Simulation summary

We ran r²SCAN on RhTiAs(101) [Pnma, No. 62] and found that its work function Φ is 3.93 eV. We ran r²SCAN on PtMn₃(101̄2) [P6₃/mmc, No. 194] and found that its work function Φ is 3.93 eV. When the (110) surface of MnN [F-43m] is calculated with r²SCAN, the work function Φ is 4.51 eV. We ran r²SCAN on Sc₃AsTe₃(001) [P2₁/m, No. 11] and found that its work function Φ is 5.05 eV. When ZnHf₂N(021) [Cmcm, No. 63] is calculated with r²SCAN+rVV10, the work function Φ is 3.98 eV. When Pb₆Te₅(131) [C2/m, No. 12] is calculated with r²SCAN+rVV10, the work function Φ is 3.85 eV. When the (112) surface of Rh5Pt2 [C2/m] is calculated with r²SCAN, the work function Φ is 5.33 eV. When the (102) surface of Y3RuGe2 [Pnma] is calculated with PBEsol, the work function Φ is 3.18 eV.